Relaxed structures from a DFT study of these cases:
- an O vacancy with 2 N in place of 2 O beside it near the interface of Al2O3 on Al0.25Ga0.75N(0001)
- an O vacancy near the interface of Al2O3 on Al0.25Ga0.75N(0001)

They can include metastable forms and reference structures, such as a clean host or a free molecule. Learned potentials proposed many of the starting structures, and made any amorphous part.

A periodic cell (Al71Ga56H4N77O76, charge +4), relaxed in r2SCAN:
284
Lattice="11.4785 0 0 -0.4415 11.47 0 -0.3357 -0.4538 23.5157" pbc="T T T"
N 3.473 0.89 0.025
N 5.566 3.181 0.059
N 2.521 4.016 0.126
N 10.934 4.8 0.134
N 7.82 5.492 0.093
N 0.794 10.094 0.079
N 0.343 1.687 0.204
N 8.709 2.4 0.177
N 4.693 6.297 0.222
N 6.899 8.592 0.204
N 6.52 0.162 0.327
N 1.716 7.088 0.296
N 3.924 9.327 0.261
N 9.1 10.927 0.349
N 10.019 7.846 0.363
Al 5.159 1.456 0.727
Ga 2.168 2.191 0.712
Ga 7.334 3.717 0.701
Ga 10.465 3.007 0.752
Ga 4.307 4.469 0.772
Ga 1.208 5.261 0.807
Ga 9.552 6 0.823
Ga 6.519 6.766 0.794
Ga 2.552 10.627 0.767
Ga 10.945 11.343 0.811
Al 8.264 0.717 0.89
Al 3.465 7.578 0.858
Ga 0.338 8.358 0.862
Ga 8.643 9.1 0.91
Al 5.641 9.838 0.862
N 5.153 1.389 2.681
N 2.135 2.17 2.699
N 10.501 2.968 2.715
N 7.381 3.729 2.724
N 4.297 4.493 2.741
N 2.537 10.666 2.736
N 8.219 0.678 2.776
N 1.222 5.305 2.771
N 9.586 6.012 2.801
N 6.502 6.797 2.774
N 3.378 7.563 2.754
N 0.373 8.307 2.813
N 8.699 9.093 2.835
N 5.637 9.892 2.76
N 10.929 11.37 2.762
Al 6.481 0.181 3.34
Al 3.422 0.932 3.325
Ga 0.353 1.695 3.341
Ga 8.725 2.466 3.334
Ga 5.61 3.186 3.3
Ga 2.527 3.971 3.327
Ga 4.723 6.283 3.349
Ga 10.939 4.74 3.362
Ga 7.809 5.503 3.365
Al 1.662 7.045 3.373
Ga 10.047 7.818 3.37
Ga 6.928 8.589 3.401
Ga 3.851 9.367 3.351
Ga 0.792 10.118 3.387
Ga 9.146 10.89 3.39
N 6.502 0.171 5.258
N 3.385 0.894 5.255
N 0.297 1.714 5.314
N 8.775 2.462 5.314
N 5.615 3.203 5.277
N 2.528 3.967 5.296
N 10.922 4.697 5.347
N 4.762 6.312 5.337
N 1.646 7.034 5.288
N 3.828 9.386 5.328
N 0.809 10.127 5.346
N 7.791 5.545 5.41
N 10.012 7.848 5.352
N 6.964 8.567 5.376
N 9.152 10.825 5.364
Ga 7.385 3.673 5.841
Ga 11.371 -0.087 5.939
Ga 8.272 0.668 5.908
Ga 5.148 1.418 5.881
Ga 2.079 2.183 5.924
Al 10.495 2.945 5.925
Ga 4.295 4.493 5.866
Ga 1.222 5.244 5.92
Ga 9.642 6.034 5.859
Al 6.477 6.838 5.877
Ga 3.401 7.587 5.907
Ga 0.333 8.337 5.906
Al 8.701 9.084 5.938
Ga 5.619 9.869 5.922
Al 2.531 10.635 5.909
N 5.144 1.441 7.846
N 4.256 4.476 7.83
N 6.493 6.818 7.842
N 2.549 10.608 7.823
N -0.083 -0.066 7.913
N 8.277 0.709 7.884
N 2.04 2.221 7.92
N 10.487 2.899 7.854
N 7.417 3.674 7.867
N 1.249 5.213 7.923
N 9.63 6.005 7.889
N 3.408 7.624 7.91
N 0.325 8.315 7.875
N 8.698 9.077 7.878
N 5.587 9.864 7.913
Ga 7.827 5.5 7.985
Al 8.749 2.442 8.44
Ga 5.604 3.218 8.416
Ga 4.713 6.262 8.374
Al 3.84 9.402 8.439
Ga 6.496 0.21 8.476
Ga 3.378 0.923 8.486
Al 0.319 1.671 8.514
Al 2.56 3.948 8.467
Ga 10.931 4.685 8.458
Ga 1.627 7.036 8.454
Ga 10.047 7.809 8.469
Ga 6.928 8.607 8.519
Ga 0.789 10.096 8.505
Ga 9.175 10.885 8.481
N 8.775 2.49 10.335
N 4.65 6.247 10.323
N 6.459 0.256 10.435
N 5.62 3.282 10.368
N 2.672 3.942 10.397
N 10.086 7.789 10.435
N 3.834 9.431 10.382
N 9.182 10.862 10.438
N 3.358 0.889 10.461
N 0.279 1.661 10.464
N 10.949 4.643 10.461
N 1.634 7.02 10.486
N 0.831 10.054 10.48
N 6.864 8.677 10.583
Ga 3.394 7.629 10.717
Ga 5.087 1.508 11.042
Ga 7.373 3.557 11.004
Al 4.376 4.512 10.999
Ga 1.337 5.17 10.963
Ga 8.744 9.105 11.026
Al 5.531 10.029 11.02
Ga 8.272 0.666 11.064
Ga 2.055 2.195 11.057
Al 10.457 2.886 11.053
Al 2.509 10.627 11.103
Ga -0.085 -0.175 11.154
Ga 10.072 6.09 11.214
Ga 6.073 7.059 11.233
Ga 0.375 8.32 11.192
N 7.526 5.765 11.61
N 8.43 6.236 12.339
H 8.334 0.692 12.595
O 4.911 4.747 12.721
O 4.969 7.49 12.737
O 5.233 10.279 12.742
O 7.305 3.234 12.807
O 1.092 5.005 12.756
O 9.171 8.939 12.816
O 4.643 1.967 12.869
O 1.782 2.42 12.933
O 10.341 2.912 12.855
O 2.486 10.766 12.87
O 0.161 7.798 13.048
O -0.267 10.753 12.955
Al 5.64 3.275 13.695
Al 0.417 3.575 13.658
Al 4.336 6.104 13.731
Al 8.344 7.743 13.742
Al 8.753 2.746 13.79
Al 5.393 8.876 13.802
Al 10.687 9.262 13.924
Al 3.958 11.053 13.917
Al 3.164 2.254 14.027
Al 0.873 6.352 13.99
O 2.695 6.508 14.111
Al 1.113 11.18 14.153
O 10.959 5.089 14.466
O 8.678 1.189 14.649
N 6.922 8.43 14.627
O 4.104 3.552 14.814
O 5.534 0.467 14.948
O 3.091 0.665 14.883
O 9.591 7.323 14.901
O 4.157 9.478 14.883
O 0.433 0.774 15.073
O 6.614 2.863 15.147
O 8.897 3.846 15.105
O 0.732 9.628 15.057
O 9.485 10.109 15.139
Al 9.355 5.527 15.206
Al 10.171 0.394 15.32
O 1.05 3.314 15.326
O 4.866 6.394 15.369
Al 7.074 1.064 15.523
O 7.543 5.773 15.704
Al 7.944 9.509 15.838
O 1.05 6.28 15.875
Al 2.848 6.491 15.984
Al 6.457 7.175 16.046
Al 0.182 4.759 16.238
Al 7.385 4.041 16.296
Al 4.631 0.848 16.505
O 7.271 10.983 16.457
Al 0.615 1.947 16.557
Al 4.307 3.946 16.567
O 2.619 8.147 16.647
Al 4.067 9.167 16.623
O 10.338 1.384 16.748
Al 1.037 9.042 16.703
O 10.058 5.691 16.862
O 8.018 8.136 16.95
Al 9.637 7.432 17.045
O 3.843 2.322 17.135
O 6.258 1.383 17.153
O 3.141 5.159 17.18
O 5.356 8.072 17.231
O 5.884 4.376 17.305
O 10.855 8.685 17.282
O 3.996 10.76 17.379
O -0.016 3.504 17.508
O 8.543 3.763 17.69
Al 7.227 0.27 18.019
O 1.576 1.323 17.954
Al 9.635 2.419 17.96
O 1.544 9.786 18.295
O 8.552 1.132 18.663
Al 9.071 5.218 18.685
Al 3.306 2.263 18.845
O 9.652 7.039 18.878
Al 5.056 7.611 18.944
Al 10.347 9.323 18.923
Al 1.579 -0.076 19.064
Al 5.845 4.547 19.131
O -0.6 11.002 19.109
O 2.142 3.624 19.203
Al 2.865 5.289 19.158
O 4.595 5.937 19.223
O 1.565 6.584 19.193
O 3.723 8.759 19.246
O 8.719 10.02 19.181
O 5.948 10.692 19.152
Al 0.329 3.409 19.341
Al 4.131 10.595 19.309
O 10.615 2.113 19.44
O 3.408 0.537 19.492
O 10.654 4.839 19.534
Al 1.913 8.381 19.492
Al 9.901 0.451 19.596
O 4.799 3.156 19.57
O 7.502 5.1 19.62
Al -0.24 6.602 19.749
Al 7.163 9.558 19.733
O 6.498 7.985 19.807
O 0.072 8.452 19.934
O 1.579 -0.368 20.998
O 2.987 5.113 21.146
O 6.705 1.986 21.247
O 0.551 3.541 21.224
O 3.967 10.528 21.22
O 9.321 0.544 21.304
O 2.021 8.553 21.319
O 3.381 2.219 21.446
Al 5.212 2.838 21.443
O 5.748 4.692 21.411
O 8.923 3.766 21.49
O 10.794 6.304 21.488
O 7.264 9.651 21.5
Al 3.154 0.387 21.567
Al 7.562 5.041 21.552
O 8.002 6.834 21.632
O 4.802 7.561 21.588
Al 0.461 9.515 21.647
Al 10.586 4.462 21.729
O 10.025 9.204 21.657
Al 8.322 2.041 21.797
Al 2.238 3.597 21.753
Al 6.608 7.984 21.77
Al 4.422 5.825 21.868
Al 3.636 8.909 21.911
Al 8.752 10.404 22.046
Al 9.601 7.473 22.053
H -0.003 1.211 22.698
H 6.214 -0.308 22.816
H 1.351 6.657 22.79

A periodic cell (Al71Ga56H4N77O76, charge +4), relaxed in r2SCAN:
284
Lattice="11.4785 0 0 -0.4415 11.47 0 -0.3357 -0.4538 23.5157" pbc="T T T"
N 3.469 0.89 0.017
N 5.563 3.176 0.06
N 2.518 4.011 0.109
N 10.932 4.794 0.115
N 7.824 5.49 0.081
N 0.79 10.093 0.071
N 0.336 1.685 0.208
N 8.704 2.399 0.174
N 4.695 6.292 0.212
N 6.904 8.593 0.199
N 6.518 0.162 0.332
N 1.718 7.086 0.287
N 3.927 9.33 0.255
N 9.096 10.929 0.346
N 10.021 7.847 0.353
Al 5.153 1.449 0.733
Ga 2.164 2.187 0.713
Ga 7.33 3.722 0.702
Ga 10.458 3.009 0.759
Ga 4.3 4.476 0.768
Ga 1.203 5.263 0.801
Ga 9.553 6.005 0.818
Ga 6.521 6.769 0.789
Ga 2.548 10.625 0.762
Ga 10.94 11.337 0.816
Al 8.261 0.717 0.901
Al 3.468 7.58 0.854
Ga 0.337 8.358 0.861
Ga 8.645 9.1 0.915
Al 5.643 9.835 0.866
N 5.157 1.382 2.689
N 2.136 2.164 2.698
N 10.498 2.965 2.721
N 7.385 3.72 2.71
N 4.302 4.486 2.733
N 3.388 7.552 2.748
N 2.538 10.658 2.73
N 8.226 0.675 2.788
N 1.226 5.299 2.758
N 9.599 6.009 2.778
N 6.512 6.791 2.752
N 0.379 8.299 2.806
N 8.709 9.085 2.839
N 5.647 9.882 2.764
N 10.933 11.362 2.766
Al 3.424 0.921 3.337
Ga 5.62 3.178 3.319
Ga 2.529 3.963 3.34
Al 6.488 0.169 3.358
Ga 0.355 1.688 3.357
Ga 8.724 2.463 3.368
Ga 10.944 4.739 3.386
Ga 7.822 5.495 3.369
Ga 4.741 6.276 3.362
Al 1.672 7.037 3.382
Ga 10.06 7.802 3.395
Ga 6.939 8.571 3.419
Ga 3.856 9.356 3.357
Ga 0.799 10.104 3.404
Ga 9.153 10.882 3.41
N 6.514 0.157 5.276
N 3.388 0.88 5.26
N 0.304 1.706 5.32
N 8.775 2.461 5.345
N 5.634 3.198 5.284
N 2.529 3.964 5.296
N 7.804 5.534 5.334
N 4.788 6.3 5.333
N 1.657 7.023 5.284
N 3.834 9.373 5.32
N 10.925 4.697 5.351
N 10.027 7.826 5.358
N 6.98 8.543 5.385
N 0.818 10.107 5.356
N 9.16 10.82 5.383
Ga 8.279 0.665 5.931
Ga 5.153 1.415 5.885
Ga 2.088 2.181 5.942
Al 10.508 2.951 5.947
Ga 7.398 3.724 5.904
Ga 4.301 4.488 5.88
Ga 9.605 6.013 5.925
Al 6.52 6.793 5.925
Ga 3.413 7.57 5.919
Ga 0.344 8.309 5.95
Al 8.722 9.062 5.949
Ga 5.623 9.839 5.923
Al 2.539 10.616 5.933
Ga 11.39 -0.098 5.956
Ga 1.219 5.248 5.96
N 5.139 1.425 7.843
N 4.258 4.462 7.828
N 6.525 6.79 7.848
N 2.561 10.58 7.844
N -0.056 -0.077 7.929
N 2.051 2.212 7.926
N 10.508 2.9 7.864
N 7.425 3.687 7.877
N 1.258 5.219 7.946
N 9.617 5.988 7.881
N 3.427 7.605 7.885
N 0.351 8.287 7.91
N 8.735 9.061 7.878
N 5.586 9.837 7.908
N 8.287 0.69 7.952
Ga 6.455 0.171 8.437
Al 8.765 2.474 8.409
Ga 5.611 3.208 8.421
Ga 7.85 5.497 8.445
Ga 4.722 6.257 8.378
Ga 3.373 0.902 8.501
Al 0.332 1.669 8.533
Al 2.561 3.949 8.494
Ga 10.929 4.713 8.523
Ga 1.687 7.034 8.544
Ga 10.073 7.758 8.526
Ga 6.953 8.592 8.483
Al 3.841 9.352 8.484
Ga 9.227 10.837 8.466
Ga 0.803 10.063 8.551
N 8.785 2.476 10.339
N 4.734 6.217 10.316
N 5.594 3.22 10.361
N 2.652 3.953 10.412
N 7.792 5.495 10.442
N 3.857 9.399 10.403
N 6.461 0.204 10.451
N 3.355 0.857 10.47
N 0.293 1.655 10.478
N 10.892 4.691 10.494
N 10.075 7.73 10.469
N 0.818 10.013 10.524
N 9.202 10.861 10.493
Ga 8.275 0.68 10.585
N 1.75 7.024 10.554
N 6.913 8.639 10.556
Ga 6.456 6.797 10.819
Ga 7.366 3.676 10.914
Ga 5.082 1.491 11.028
Al 10.489 2.924 11.027
Al 4.382 4.498 10.986
Ga 1.26 5.195 10.973
Ga 3.563 7.588 10.991
Ga 8.787 9.056 11.034
Al 5.558 9.941 11.024
Ga 2.072 2.203 11.063
Al 2.518 10.58 11.107
Ga -0.04 -0.178 11.206
Ga 9.555 5.986 11.219
Ga 0.357 8.213 11.211
O 7.322 3.193 12.721
O 4.925 4.725 12.719
O 4.721 7.507 12.672
O 5.282 10.246 12.743
O 10.383 2.914 12.839
O 1.176 4.989 12.776
O 9.159 9.026 12.839
O 4.686 1.929 12.865
O 2.504 10.761 12.883
O 1.815 2.385 12.959
N 8.822 6.083 13.003
O -0.283 10.8 13.033
O 0.228 7.837 13.095
H 8.576 0.406 13.621
Al 8.784 2.916 13.694
Al 5.684 3.267 13.65
Al 0.468 3.594 13.651
Al 4.317 6.091 13.717
Al 8.383 7.741 13.722
Al 5.355 8.784 13.756
Al 3.998 11.005 13.89
Al 3.229 2.213 14
Al 0.87 6.351 13.988
Al 10.691 9.194 13.974
O 2.679 6.428 14.199
Al 1.153 11.15 14.174
O 8.737 1.092 14.289
O 10.991 5.118 14.443
N 6.92 8.439 14.589
O 4.18 3.488 14.816
O 5.54 0.447 14.92
O 3.148 0.645 14.916
Al 9.296 5.58 14.899
O 4.159 9.454 14.864
O 9.689 7.54 14.975
O 6.732 2.828 15.1
O 8.965 3.821 15.123
O 0.749 9.629 15.09
O 9.475 10.161 15.143
O 0.542 0.764 15.159
Al 10.316 0.371 15.295
O 1.013 3.346 15.341
O 4.919 6.408 15.321
Al 6.985 1.094 15.564
O 7.563 5.792 15.679
Al 7.924 9.535 15.8
O 0.988 6.306 15.939
Al 2.777 6.468 16.018
Al 6.468 7.183 15.999
Al 0.056 4.798 16.22
Al 7.446 4.081 16.267
O 7.304 11.082 16.386
Al 4.524 0.817 16.451
O 10.239 1.496 16.593
Al 0.613 2.009 16.556
Al 4.307 3.927 16.553
Al 4.069 9.139 16.592
O 2.622 8.131 16.673
Al 1.043 9.031 16.724
O 9.962 5.7 16.779
Al 9.651 7.462 16.913
O 8.015 8.187 16.935
O 3.791 2.317 17.124
O 6.164 1.366 17.155
O 3.159 5.148 17.183
O 5.365 8.07 17.217
O 5.899 4.348 17.255
O 10.862 8.707 17.284
O 3.965 10.732 17.351
O -0.065 3.522 17.509
O 8.52 3.764 17.697
Al 9.623 2.436 17.934
Al 7.195 0.286 17.997
O 1.522 1.345 17.977
O 1.558 9.79 18.314
O 8.542 1.128 18.621
Al 9.078 5.267 18.598
Al 3.285 2.264 18.835
O 9.678 7.079 18.833
Al 5.061 7.607 18.92
Al 10.304 9.272 18.916
Al 1.544 -0.079 19.059
Al 5.859 4.549 19.07
Al 2.867 5.29 19.143
O 5.927 10.692 19.118
O -0.627 10.973 19.086
O 2.13 3.629 19.207
O 4.606 5.931 19.21
O 1.569 6.586 19.195
O 8.694 10.03 19.191
Al 0.309 3.408 19.324
O 3.728 8.745 19.259
Al 4.101 10.586 19.274
O 10.601 2.095 19.407
O 3.392 0.54 19.476
O 4.803 3.165 19.544
O 10.633 4.851 19.518
Al 1.914 8.381 19.495
Al 9.878 0.432 19.573
O 7.501 5.128 19.584
Al -0.244 6.609 19.729
Al 7.136 9.569 19.728
O 6.489 7.991 19.808
O 0.071 8.458 19.945
O 1.56 -0.357 20.993
O 2.99 5.112 21.138
O 0.534 3.536 21.209
O 3.958 10.534 21.204
O 9.303 0.549 21.289
O 6.686 1.976 21.259
O 2.019 8.559 21.323
O 3.381 2.224 21.43
Al 5.197 2.852 21.4
O 5.752 4.687 21.412
Al 3.147 0.387 21.546
O 8.908 3.764 21.474
Al 7.56 5.05 21.506
O 10.787 6.306 21.476
O 7.239 9.665 21.498
O 7.998 6.839 21.624
O 4.802 7.56 21.596
Al 0.451 9.514 21.627
Al 2.227 3.598 21.724
Al 10.571 4.467 21.698
O 10.008 9.209 21.652
Al 8.316 2.043 21.789
Al 6.602 7.989 21.76
Al 4.426 5.824 21.853
Al 3.638 8.913 21.898
Al 9.598 7.476 22.041
Al 8.736 10.409 22.037
H -0.012 1.209 22.701
H 6.215 -0.308 22.821
H 1.353 6.659 22.781

A periodic cell (Al71Ga56H4N77O76, charge +2), relaxed in r2SCAN:
284
Lattice="11.4785 0 0 -0.4415 11.47 0 -0.3357 -0.4538 23.5157" pbc="T T T"
N 3.477 0.897 0.025
N 5.568 3.187 0.054
N 2.521 4.019 0.116
N 10.939 4.802 0.124
N 7.828 5.5 0.08
N 0.796 10.1 0.076
N 0.344 1.691 0.211
N 8.714 2.405 0.174
N 4.695 6.301 0.213
N 6.906 8.603 0.202
N 6.524 0.171 0.336
N 1.72 7.094 0.293
N 3.933 9.338 0.263
N 9.102 10.935 0.345
N 10.025 7.855 0.356
Al 5.161 1.464 0.735
Ga 2.169 2.196 0.718
Ga 7.338 3.726 0.7
Ga 10.466 3.015 0.762
Ga 4.308 4.475 0.771
Ga 1.209 5.266 0.808
Ga 9.558 6.007 0.819
Ga 6.524 6.771 0.787
Ga 2.554 10.633 0.769
Ga 10.946 11.345 0.818
Al 8.27 0.726 0.899
Al 3.471 7.584 0.856
Ga 0.341 8.363 0.866
Ga 8.65 9.106 0.915
Al 5.649 9.843 0.873
N 5.153 1.392 2.689
N 2.134 2.173 2.703
N 10.498 2.973 2.722
N 7.381 3.729 2.708
N 4.295 4.496 2.738
N 3.38 7.565 2.75
N 2.533 10.669 2.738
N 8.223 0.684 2.786
N 1.221 5.309 2.765
N 9.592 6.018 2.781
N 6.503 6.803 2.752
N 0.374 8.31 2.811
N 8.704 9.096 2.839
N 5.642 9.894 2.768
N 10.929 11.371 2.77
Al 3.419 0.934 3.336
Ga 5.616 3.195 3.314
Ga 2.525 3.979 3.338
Al 6.484 0.183 3.352
Ga 0.349 1.699 3.354
Ga 8.719 2.477 3.359
Ga 10.935 4.752 3.381
Ga 7.812 5.508 3.362
Ga 4.732 6.288 3.358
Al 1.663 7.048 3.38
Ga 10.05 7.811 3.39
Ga 6.933 8.581 3.416
Ga 3.85 9.367 3.357
Ga 0.791 10.114 3.406
Ga 9.146 10.891 3.407
N 6.505 0.169 5.273
N 3.376 0.889 5.262
N 0.291 1.714 5.325
N 8.765 2.47 5.339
N 5.618 3.209 5.282
N 2.515 3.973 5.298
N 10.912 4.707 5.349
N 7.788 5.546 5.331
N 4.772 6.314 5.332
N 1.645 7.036 5.285
N 3.824 9.386 5.324
N 10.014 7.839 5.357
N 6.97 8.557 5.386
N 0.805 10.117 5.364
N 9.149 10.829 5.384
Ga 8.271 0.676 5.926
Ga 5.143 1.425 5.88
Ga 2.075 2.191 5.939
Al 10.495 2.961 5.941
Ga 7.386 3.731 5.895
Ga 4.287 4.499 5.872
Ga 9.592 6.023 5.914
Al 6.506 6.804 5.918
Ga 3.401 7.58 5.918
Ga 5.614 9.852 5.923
Al 2.528 10.626 5.933
Ga 11.375 -0.089 5.96
Ga 1.206 5.258 5.952
Ga 0.329 8.317 5.951
Al 8.712 9.072 5.951
N 5.121 1.43 7.84
N 4.233 4.477 7.822
N 6.502 6.807 7.835
N 2.543 10.59 7.846
N -0.08 -0.071 7.939
N 8.272 0.698 7.947
N 2.03 2.222 7.929
N 10.489 2.91 7.861
N 7.402 3.692 7.862
N 1.243 5.235 7.938
N 9.6 6.003 7.864
N 3.409 7.621 7.887
N 0.33 8.294 7.915
N 8.721 9.071 7.885
N 5.572 9.854 7.913
Ga 6.446 0.189 8.447
Al 8.742 2.483 8.405
Ga 5.585 3.22 8.402
Ga 7.831 5.507 8.428
Ga 4.704 6.27 8.372
Ga 3.355 0.912 8.502
Al 0.309 1.679 8.533
Al 2.537 3.964 8.49
Ga 10.91 4.733 8.508
Ga 1.669 7.046 8.549
Ga 10.053 7.759 8.539
Ga 6.937 8.601 8.482
Al 3.827 9.366 8.485
Ga 9.199 10.847 8.485
Ga 0.784 10.069 8.553
N 8.756 2.498 10.332
N 5.543 3.232 10.339
N 4.714 6.232 10.312
N 2.618 3.969 10.408
N 7.783 5.512 10.388
N 3.845 9.414 10.405
N 6.445 0.226 10.462
N 3.329 0.866 10.472
N 0.263 1.659 10.481
N 10.879 4.715 10.462
N 10.054 7.724 10.487
N 0.803 10.016 10.523
N 9.167 10.863 10.526
Ga 8.259 0.71 10.645
N 1.736 7.04 10.561
N 6.893 8.646 10.555
Ga 6.449 6.795 10.799
Ga 7.308 3.704 10.864
Ga 5.052 1.509 11.04
Al 10.471 2.955 11.007
Al 4.345 4.515 10.982
Ga 1.228 5.212 10.981
Ga 3.552 7.603 11
Al 5.547 9.956 11.027
Ga 2.045 2.215 11.06
Ga 8.763 9.047 11.068
Al 2.5 10.587 11.11
Ga -0.062 -0.182 11.207
Ga 0.334 8.216 11.232
Ga 9.519 5.98 11.253
O 7.254 3.311 12.69
O 4.863 4.747 12.709
O 4.707 7.528 12.681
O 5.296 10.256 12.748
O 10.349 3.115 12.79
O 1.149 5.024 12.789
O 4.641 1.963 12.864
O 1.779 2.404 12.943
O 9.144 8.858 12.86
O 2.501 10.746 12.885
O -0.298 10.741 13.011
N 8.795 5.806 13.079
O 0.227 7.831 13.122
Al 8.786 3.883 13.392
Al 5.647 3.297 13.65
H 8.432 0.298 13.698
Al 0.455 3.614 13.664
Al 4.307 6.109 13.721
Al 8.41 7.524 13.735
Al 5.392 8.792 13.756
Al 3.994 11.023 13.9
Al 3.169 2.242 14.028
Al 0.88 6.364 14.022
Al 10.66 9.167 13.996
O 2.68 6.458 14.211
Al 1.127 11.136 14.17
O 8.632 0.977 14.357
O 11.042 5.097 14.551
N 6.95 8.359 14.57
O 4.113 3.532 14.813
O 5.548 0.486 14.901
O 3.128 0.65 14.905
O 4.204 9.47 14.874
O 9.705 7.512 15.049
O 0.48 0.775 15.079
O 6.62 2.905 15.121
O 8.909 3.878 15.113
Al 9.387 5.627 15.105
O 0.752 9.626 15.106
O 9.493 10.152 15.126
Al 10.222 0.413 15.217
O 1.092 3.318 15.336
O 4.911 6.39 15.341
Al 7.055 1.139 15.464
O 7.603 5.836 15.82
Al 7.945 9.506 15.757
O 1.039 6.331 15.986
Al 2.834 6.489 16.031
Al 6.47 7.19 16.031
Al 7.434 4.08 16.268
Al 0.17 4.793 16.271
O 7.259 11.006 16.366
Al 4.605 0.851 16.451
Al 0.606 1.972 16.52
O 10.244 1.492 16.578
Al 4.332 3.937 16.55
Al 4.097 9.171 16.601
O 2.655 8.157 16.679
Al 1.058 9.03 16.735
O 10.033 5.721 16.872
Al 9.647 7.497 16.978
O 8.022 8.23 16.972
O 6.247 1.392 17.109
O 3.841 2.322 17.141
O 3.174 5.153 17.202
O 5.366 8.072 17.231
O 5.902 4.37 17.291
O -0.594 8.716 17.324
O 4.003 10.765 17.356
O -0.023 3.505 17.504
O 8.538 3.763 17.698
Al 7.221 0.253 17.938
O 1.526 1.308 17.927
Al 9.617 2.416 17.919
O 1.581 9.791 18.324
O 8.561 1.093 18.596
Al 9.095 5.26 18.61
Al 3.336 2.278 18.851
O 9.679 7.104 18.883
Al 5.07 7.617 18.936
Al 1.563 -0.073 19.049
Al 10.323 9.278 18.953
Al 5.874 4.558 19.098
O 5.947 10.706 19.114
O -0.606 10.977 19.116
O 2.145 3.617 19.206
Al 2.882 5.286 19.152
O 4.614 5.944 19.233
O 1.588 6.592 19.208
O 8.718 10.035 19.231
Al 0.319 3.403 19.321
O 3.746 8.764 19.269
Al 4.125 10.606 19.281
O 10.602 2.098 19.398
O 3.402 0.552 19.476
O 10.662 4.858 19.514
Al 1.934 8.389 19.509
Al 9.887 0.43 19.575
O 4.818 3.175 19.57
O 7.522 5.131 19.601
Al -0.228 6.613 19.742
Al 7.148 9.581 19.73
O 6.501 8.002 19.815
O 0.098 8.461 19.968
O 1.582 -0.354 21
O 2.997 5.11 21.142
O 6.713 1.995 21.245
O 0.545 3.534 21.209
O 3.976 10.549 21.211
O 9.319 0.557 21.292
O 2.041 8.568 21.334
O 3.39 2.226 21.437
Al 5.224 2.853 21.442
O 5.764 4.702 21.414
O 8.929 3.772 21.48
Al 7.575 5.056 21.526
O 10.8 6.306 21.485
O 7.244 9.677 21.503
Al 3.157 0.396 21.561
O 8.008 6.85 21.629
O 4.812 7.57 21.598
Al 0.468 9.522 21.64
Al 2.237 3.597 21.74
Al 10.588 4.467 21.719
O 10.02 9.214 21.655
Al 8.329 2.05 21.796
Al 6.613 7.999 21.769
Al 4.433 5.831 21.859
Al 3.656 8.927 21.91
Al 9.609 7.48 22.047
Al 8.746 10.416 22.037
H -0.005 1.214 22.705
H 6.222 -0.302 22.825
H 1.354 6.665 22.788
